With LDA, we obtain for layered hexagonal phase of Al0.67Sc0.33N with an indium cation fraction of 16.7%, constrained to stay flat (fully relaxed Al24Sc16In8N48 supercell, one special quasi-random structure) (remark: not checked against measurements) a lattice constant a of 3.475 Å and a lattice constant c of 4.367 Å. With ωB97M-V//PBE0-D3(BJ), we obtain for gaseous Ir(allyl)(CO)3 a ground-state spin multiplicity of 1. With r²SCAN, we obtain for TiN (Fm-3m) (in tension along [110], other stresses relaxed) (remark: this method missed its lab check; in r2SCAN an instability sets in before the peak) an ideal tensile strength (first peak of the true stress) of 55.6 GPa and a ratio of the ideal strength to the Young's modulus of 0.115. Calculations on the nitrogen-nitrogen pair (N(i)–N(i)) in GaN (charge 0, atom: Ga with 5 N at 1.98 to 2.04 Å, 2.0 Å from the defect) with HSE06 ΔSCF on r2SCAN geometries (remark: such values missed their lab check, which had only other elements) yield a core-level Ga 2p binding-energy shift (relative to the perfect crystal) of -0.25 eV. With LAK on r2SCAN geometries, we obtain for InGaZnO4 (R3m) with Hf on 6.25% of the In sites (7.7×10²⁰ cm⁻³) (crystal with Ga and Zn in separate layers, periodic array of neutral dopants, at the undoped r2SCAN lattice, site symmetry 3m, no spin-orbit coupling) (remark: not checked against measurements; another form is close in energy, and other methods may prefer it) a shift of the valence band edge on doping (aligned at the host's cores) of 0.004 eV, a spectral weight kept by the valence band edge of 99 %, a share of the valence band edge on Hf of 0.0 %, a shift of the conduction band edge on doping (aligned at the host's cores) of 0.029 eV, a spectral weight kept by the conduction band edge of 99 % and a share of the conduction band edge on Hf of 0.7 %. Calculations on an O atom (bonded to 1 In and 2 Ga; 2.97 Å from the defect) at an O vacancy (charge +2; the missing O was bonded to 3 Ga; nearest metals Ga at 2.0 Å, Ga at 2.1 Å, Ga at 2.5 Å, In at 3.0 Å and Ga at 3.3 Å) in indium gallium oxide (amorphous, 1 In per 5 Ga) with HSE06 on r2SCAN geometries (remark: such values missed their lab check; a learned potential made the glass; the sign means little, as η is near 1) yield a quadrupole coupling C_Q of ¹⁷O of 5.52 MHz. With optB88-vdW//rev-vdW-DF2, we obtain for the reaction 20 CoSi2(s) + Co(iPr-dad)2(g) → Si3N4(s) + 21 CoSi(s) + 16 SiC(s) + 16 H2(g) (iPr-dad: 1,4-diisopropyl-1,4-diazabutadiene) (remark: this method missed its lab check, putting depositions too far uphill) an electronic reaction energy of -12.04 eV, a reaction free energy with each gas at 1 bar (200 °C) of -22.54 eV, a reaction free energy with each gas at 1 bar (300 °C) of -24.02 eV and a reaction free energy with each gas at 1 bar (400 °C) of -25.49 eV. With ωB97X-D3(BJ), we obtain for the gas-phase addition of SiH4 to MoO2F2 to form MoO(SiH3)(OH)F2 an activation entropy at 298 K and 1 bar (from separated reactants, singlet path) of -135.4 J/(mol K) and a zero-point contribution to the activation enthalpy (from separated reactants, singlet path) of -0.2 kJ/mol. Calculations on Si cluster model Si(SiH3)3-H undergoing Si-H oxidation by HOCl in water (3 additional explicit water molecules, 1 M etchant, single-step oxidation) with DLPNO-CCSD(T)/CBS//B3LYP-D4 plus ωB97M-V/SMD solvation (remark: this method missed its lab check; the change with temperature is unreliable; B3LYP-D4 and ωB97M-V disagree, so the saddle may be misplaced) yield a log10 of the Eyring rate per bond in s⁻¹ (80 °C, 1 mol/L of etchant) of -7.2. Calculations on an oxygen–hafnium divacancy (V(O)–V(Hf)) in ferroelectric orthorhombic HfO2 (charge -1, spin 1/2, on the O site with 3 Hf at a mean 2.10 Å, about C1 symmetry, nucleus: O with 3 Hf at 2.09 to 2.10 Å, 2.71 Å from the atom with the most spin) with HSE06 (remark: this charge is never the stable one; the electron may be partly the host's own) yield a net p spin on the atom (in its PAW sphere) of 0.017 electrons. With PBE0-D3(BJ)//ωB97X-D3(BJ), we obtain for gaseous WO(NMe2)2 (name: bis(dimethylamido)oxotungsten) (remark: not checked against measurements) a vertical ionization energy of 6.27 eV, an adiabatic ionization energy of 6.23 eV, an adiabatic electron affinity of 0.29 eV and an anion vertical detachment energy of 0.93 eV. Calculations on the electron-induced heterolytic cleavage ZnH(SiH3) → Zn(SiH3)⁺ + H⁻ in the gas phase with CCSD(T)//ωB97X-D3(BJ) (remark: not checked against measurements) yield a thermochemical threshold energy at 0 K of 9.37 eV. Calculations on a Ga atom (neighbours O at 1.86, 1.86, 1.91 and 1.92 Å; nearest metal Ga at 2.97 Å; 5.27 Å from the defect) at an O vacancy (charge +1; the missing O was bonded to 1 In and 2 Zn; nearest metals Zn at 1.7 Å, In at 2.2 Å, Zn at 2.3 Å, Zn at 3.7 Å and In at 4.0 Å) in amorphous InGaZnO4 of low density (5.24 g/cm³) with HSE06 on r2SCAN geometries (remark: not checked against measurements; a learned potential made the glass; this method's Ga and In couplings were 30 to 70% too small in two measured radicals; the isotropic part lacks core polarization; this form is never the stable one in HSE06) yield an isotropic ⁶⁹Ga hyperfine coupling of 24.9 MHz, a principal ⁶⁹Ga hyperfine value (smallest in size) of 23.9 MHz, a principal ⁶⁹Ga hyperfine value (middle in size) of 24.4 MHz and a principal ⁶⁹Ga hyperfine value (largest in size) of 26.6 MHz. With LDA, we obtain for wurtzite GaN with 8.33% Zn and 8.33% Si on the cation sublattice ((0001) film, -2% epitaxial strain, one Ga40Zn4Si4N48 SQS supercell, single-domain state) (remark: not checked against measurements) a piezoelectric constant e33 of 0.57 C/m², a piezoelectric constant e31 of -0.68 C/m², a piezoelectric constant e15 of -0.42 C/m² and a piezoelectric constant e31,f of a clamped film of -0.83 C/m². Calculations on a Zn atom (with a share of the trapped electrons; neighbours O at 1.93, 1.95 and 2.02 Å; nearest metal In at 2.64 Å; 2.88 Å from the defect) at interstitial H (charge -1; as a hydroxyl; nearest metals Zn at 2.4 Å, Zn at 2.6 Å, Zn at 2.7 Å, Zn at 2.7 Å and Zn at 2.9 Å) in amorphous In-Zn oxide (In:Zn = 1:1) with r²SCAN (remark: such values missed their lab check; a learned potential made the glass; it may ionize in a larger cell; metals trap two of the electrons, and in HSE06 such forms are almost never as stable as charge +1; includes a lasting rearrangement of the glass) yield a quadrupole coupling C_Q of ⁶⁷Zn of 10.7 MHz and a field-gradient asymmetry η of 0.26. With HSE06, we obtain for a substitutional chromium impurity at the aluminum site (Cr(Al)) in CuAu-ordered GaAlAs2 (chemically ordered alloy) (remark: this method missed its lab check) a highest stable charge of 1 e.